Computed values

r2SCAN+rVV10 predicts that the point defect Cd_Mn in monoclinic Li2MnBr5 in Cm (1-in-4 replacement) has a total spin magnetic moment of the cell of 3 μB and a largest local spin magnetic moment μ_spin of 3.870 μB.
evGW@r2SCAN predicts that beta-HfMo2O8 has a theoretical band gap of 5.37 eV.
HSE12s gives a (100)-oriented tetragonal Ti5In2Sb surface in I4/mmm (film 4.1 angstroms in thickness) (remark: doubtful: it includes the strain energy of another functional's geometry) a γ_surf of 1.55 J/m2.
DFT-PBEsol gives a (10-10)-oriented hexagonal FeB2 surface in P63/mmc (film 9.6 angstroms in thickness) a γ_surf of 2.66 J/m2.
PET-OMat-S (machine-learned potential) predicts that the (001) surface of Pd8CuGe2 in Immm (17.2 Å film) has a γ_surf of 1.29 J/m2.
DD-r2SCANH predicts that a neutral Al vacancy (site 4 of 4) in Sc2GaAl5N8 in Cm (64-atom cell) has a theoretical E_LUMO − E_HOMO of 2.259 eV, a total spin magnetic moment of the cell of 3 μB and a largest local spin magnetic moment μ_spin of 0.581 μB.
DFT-PBEsol predicts that a neutral Rh vacancy (5-fold site) in La2Rh3GaSi4 in P-4m2 (30-atom cell) has a density of states N(E) averaged over approximately E_F ± 0.4 eV of 0.504 states/eV per atom.
DFT-r2SCAN gives a (001)-oriented perovskite YGaO3 surface (film 10.5 angstroms in thickness) an IP of 6.36 eV.
DFT-PBEsol predicts that the point defect Hg_Tl in trigonal CsTlTe in P3m1 (1-in-9 replacement) has a theoretical E_LUMO − E_HOMO of 0.000 eV.
optB88-vdW gives tetragonal YRu2GeSi in I4mm (remark: doubtful: it includes the strain energy of another functional's geometry) a formation enthalpy of -0.69 eV atom⁻¹.
HSEsol predicts that tetragonal ThAsS in P4/nmm has a theoretical band gap of 0.00 eV.
DFT-r2SCAN gives Mn8GaGe3 in Amm2 a density of 6.504 g/cc, a mean NN distance of 2.574 Å, a unit cell dimension a of 5.320 Å, a b of 5.313 Å, a c of 13.13 Å and an average distance between Ge and its 9 nearest neighbours of 2.633 Å.
DFT-PBEsol predicts that trigonal Cs2BiF6 in P-3m1 has a wavenumber of the lowest-lying optical phonon at the Brillouin zone centre (negative if imaginary) of 48.34 1/cm.
DFT-PBEsol gives the point defect Rh_Co in tetragonal CaCoSi in P4/nmm (1-in-8 replacement) a density of states N(E) averaged over approximately E_F ± 0.4 eV of 0.629 states/eV per atom.
DFT-r2SCAN predicts that a (11-20)-oriented hexagonal TiVInC surface in P63mc (film 6.1 angstroms in thickness) has a γ_surf of 2.23 J/m2.
DFT-HSE06 predicts that a neutral Au-on-Pd antisite (4-fold site) in Ba2Pd3AuSn4 in P-4m2 (30-atom cell, from the pure elements) (remark: doubtful: it includes the strain energy of another functional's geometry) has a formation enthalpy of 0.47 eV.
r2SCAN+rVV10 predicts that the (100) surface of Ti2RuB2 in P4/mbm (5.8 Å film) has a density of states N(E) averaged over approximately E_F ± 0.2 eV of 0.717 states/eV per atom.
DFT-HSE06 predicts that the point defect V_Ti (q = 0) (13-fold site) in hexagonal Ti6Al2P in P-62m (calculated in a cell of 54 atoms) has a density of states N(E) averaged over approximately E_F ± 0.4 eV of 0.568 states/eV per atom.
DFT-r2SCAN predicts that rhombohedral Mg16C16GeN31 in R3m has a largest local spin magnetic moment μ_spin of 0.094 μB.
rMGGAC gives the point defect V_Al (q = 0) (10-fold site) in hexagonal SrNi2Al9 in P6/mmm (calculated in a cell of 24 atoms) (remark: doubtful: the run may have ended in a false, metastable or unconverged electronic or spin state) a density of states N(E) averaged over approximately E_F ± 0.4 eV of 0.215 states/eV per atom.
DFT-PBEsol gives the point defect O_i (q = 0) in orthorhombic SrGa2O4 in Ama2 (calculated in a cell of 42 atoms) a theoretical E_LUMO − E_HOMO of 0.554 eV.
DFT (LDA) gives monoclinic Tl3In2I5 in C2/m (remark: doubtful) an average electron effective mass of 0.28 m_0.
HSE12s predicts that the (10-10) surface of Rh2NiIn3 in P-3m1 (11.6 Å film) has a density of states N(E) averaged over approximately E_F ± 0.2 eV of 0.387 states/eV per atom.
optB88-vdW predicts that tetragonal Zr3NbCu2 in P4/mmm (remark: doubtful: the result may owe much to the strain of another method's geometry) has a density of states N(E) averaged over approximately E_F ± 0.4 eV of 1.178 states/eV per atom.